Calculated properties

DFT-PBE predicts that Co2ZrSi2 (space group No. 139) (under uniaxial strain of -1.5% in the [001] direction) has an average DOS within approximately ±0.2 eV of the Fermi level of 0.569 states/eV per atom, a strain energy Es of 2.502 meV atom⁻¹ and a uniaxial normal stress (compression negative) of -3.709 GPa.
PBE+SOC gives SbGa3PAs3 (space group Pm) an average DOS within approximately ±0.2 eV of the Fermi level of 0.157 states/eV per atom.
DFT-PBE gives TiNbSi2 (space group No. 65) (+2.4% biaxial strain in (001), no Poisson relaxation) an average DOS within approximately ±0.2 eV of the Fermi level of 0.538 states/eV per atom, a strain energy Es of 16.02 meV atom⁻¹ and a mean in-plane normal stress in the tension-positive convention of 6.566 GPa.
DFT-PBE gives Ti2GeSi (space group P4/mmm) (at 8 GPa) an average DOS within approximately ±0.2 eV of the Fermi level of 0.554 states/eV per atom and a mean carrier speed at the Fermi energy of 4.436 10⁵ m/s.
r2SCAN+rVV10 predicts that Ta2NbCN2 (space group No. 6) has an average DOS within approximately ±0.2 eV of the Fermi level of 0.208 states/eV per atom.
WC predicts that PdNi3Si4 (space group No. 6) has an average DOS within approximately ±0.2 eV of the Fermi level of 0.258 states/eV per atom.
DFT-PBE predicts that iron monoboride (space group No. 62) (NSP calculation) has an average DOS within approximately ±0.2 eV of the Fermi level of 1.272 states/eV per atom.
DFT-PBEsol predicts that AgCu2Al (space group No. 216) (using the AgCu2Sn cell parameters) has an average DOS within approximately ±0.2 eV of the Fermi level of 0.291 states/eV per atom and a mean carrier speed at the Fermi energy of 11.97 10⁵ m/s.
r2SCAN+rVV10 gives CoPdSn4 (space group P4/mmm) (on the lattice of CoNiSn4) an average DOS within approximately ±0.2 eV of the Fermi level of 0.295 states/eV per atom.
revPBE gives B2 MnPd (space group No. 221) (remark: not the ground state) an average DOS within approximately ±0.2 eV of the Fermi level of 0.516 states/eV per atom, a mean carrier speed at the Fermi energy of 6.620 10⁵ m/s, a spin polarisation near the Fermi level of -36.85 % and a maximum spin magnetic moment on a single atom of 4.199 Bohr magnetons. In experiments on MnPd (P4/mmm), the ordered moment is 4.4 μB (for Mn, neutron diffraction).
DFT-PBEsol gives YHf2Zr (space group P-6m2) (at 1.5 GPa) an average DOS within approximately ±0.2 eV of the Fermi level of 0.903 states/eV per atom and a mean carrier speed at the Fermi energy of 2.697 10⁵ m/s.
DFT-r2SCAN gives A15 niobium-germanium an average DOS within approximately ±0.2 eV of the Fermi level of 1.292 states/eV per atom.
rVV10 predicts that B2 LuIr (remark: doubtful: the k-mesh, or the interpolation on it, may be too coarse) has an average DOS within approximately ±0.2 eV of the Fermi level of 0.222 states/eV per atom and a mean carrier speed at the Fermi energy of 2.257 10⁵ m/s.
DFT-PBE predicts that La2AuAgAl6 (space group P4mm) has an average DOS within approximately ±0.2 eV of the Fermi level of 0.257 states/eV per atom.
DFT (LDA) gives MoSSe (space group No. 164) (2 GPa) an average DOS within approximately ±0.2 eV of the Fermi level of 0.369 states/eV per atom.
DFT-PBEsol gives MnFe6Pt (space group No. 123) (under uniaxial strain of +0.5% in the [110] direction) an average DOS within approximately ±0.2 eV of the Fermi level of 1.071 states/eV per atom, a spin polarisation near the Fermi level of 17.49 %, a maximum spin magnetic moment on a single atom of 2.408 Bohr magnetons, a strain energy Es of 0.107 meV atom⁻¹ and a uniaxial normal stress (compression negative) of 0.781 GPa.
SCAN gives NiAs-type iron(II) sulfide (using the FeSe cell parameters) an average DOS within approximately ±0.2 eV of the Fermi level of 1.146 states/eV per atom, a mean carrier speed at the Fermi energy of 2.228 10⁵ m/s, a spin polarisation near the Fermi level of -41.32 % and a maximum spin magnetic moment on a single atom of 3.274 Bohr magnetons. When unstrained FeS (NiAs type, P63/mmc) is measured, the ordered moment is 4 μB (for Fe).
DFT (LDA) predicts that distrontium rhodate (space group No. 139) (9 GPa) has an average DOS within approximately ±0.2 eV of the Fermi level of 0.630 states/eV per atom and a maximum spin magnetic moment on a single atom of 0.000 Bohr magnetons.
vdW-DF-cx predicts that CuMg4As3 (space group No. 187) has an average DOS within approximately ±0.2 eV of the Fermi level of 0.158 states/eV per atom.
DFT-PBEsol predicts that Pt2Ni2SiGe3 (space group No. 6) (+3% biaxial strain in (010), no Poisson relaxation) has an average DOS within approximately ±0.2 eV of the Fermi level of 0.335 states/eV per atom, a strain energy Es of 26.10 meV atom⁻¹ and a mean in-plane normal stress in the tension-positive convention of 8.999 GPa.
DFT-r2SCAN predicts that LaAg2 (space group No. 74) ((010)-plane biaxial strain: +2%) has an average DOS within approximately ±0.2 eV of the Fermi level of 0.844 states/eV per atom, a strain energy Es of 6.158 meV atom⁻¹ and a mean in-plane normal stress in the tension-positive convention of 1.931 GPa.
DFT-r2SCAN predicts that WReTe4 (space group No. 187) has an average DOS within approximately ±0.2 eV of the Fermi level of 0.535 states/eV per atom.
PW91 predicts that Au2PdIn (space group No. 123) ((001)-plane biaxial strain: -3%) has an average DOS within approximately ±0.2 eV of the Fermi level of 0.406 states/eV per atom and a mean carrier speed at the Fermi energy of 7.386 10⁵ m/s.
rev-vdW-DF2 gives GeBiGaTe4 (space group No. 160) ((0001)-plane biaxial strain: +1%) (remark: doubtful) an average DOS within approximately ±0.2 eV of the Fermi level of 0.273 states/eV per atom.
DFT (LDA) predicts that PtMgPb (space group Imma) has an average DOS within approximately ±0.2 eV of the Fermi level of 0.341 states/eV per atom.
r2SCAN+rVV10 gives Sn2S2SeTe (space group No. 156) ((0001)-plane biaxial strain: -2%) an average DOS within approximately ±0.2 eV of the Fermi level of 0.224 states/eV per atom.
DFT-PBE predicts that Fe2Co4InSi (space group R-3m) (+1% biaxial strain in the (0001) plane) (remark: doubtful) has an average DOS within approximately ±0.2 eV of the Fermi level of 0.443 states/eV per atom and a spin polarisation near the Fermi level of -13.96 %.
DFT (LDA) predicts that a sheet of In6GeSSe4 has an average DOS within approximately ±0.2 eV of the Fermi level of 0.162 states/eV per atom.
optB86b-vdW predicts that ZrCr2N3 (space group P-3m1) (on the lattice of ZrTi2N3) (remark: doubtful) has an average DOS within approximately ±0.2 eV of the Fermi level of 0.240 states/eV per atom and a spin polarisation near the Fermi level of -13.13 %.
rev-vdW-DF2 predicts that CrVTe4 (space group No. 10) (strained +5.4% in shear between [010] and [001]) has an average DOS within approximately ±0.2 eV of the Fermi level of 0.722 states/eV per atom, a spin polarisation near the Fermi level of 66.95 %, a maximum spin magnetic moment on a single atom of 2.671 Bohr magnetons, a strain energy Es of 5.609 meV atom⁻¹ and a τ_shear of 1.264 GPa.
LDA+SOC predicts that fluorite-type platinum dialuminide has an average DOS within approximately ±0.2 eV of the Fermi level of 0.391 states/eV per atom and a mean carrier speed at the Fermi energy of 9.521 10⁵ m/s.
DFT-PBE gives HfSnSe4 (space group No. 166) an average DOS within approximately ±0.2 eV of the Fermi level of 0.371 states/eV per atom.